Sn₂SiGeO₈ (space group C2)
functional: PBEsol
Si–neighbour distance averaged over the 4 closest atoms: 1.639 Å
Ge–neighbour distance averaged over the 4 closest atoms: 1.762 Å

ZrPt₃TeSe₇ (space group P3m1), neutral vacant Pt site (site 3 of 3), 36-atom cell
functional: r2SCAN+D3(BJ)
mean outward NN displacement Δr around the defect: -0.181 Å
maximum displacement of a host atom from its unrelaxed position: 0.556 Å

In₃Yb (111) (space group Pm3̄m), 7.9 Å film
functional: r²SCAN
remark: doubtful
density of states within about 0.2 eV of the Fermi energy: 1.161 states/eV per atom

AlSb, substitutional Ag impurity at the Al site, 1 in 27
functional: PET-OMat-S (machine-learned potential)
substitution energy E_sub: 1.4 eV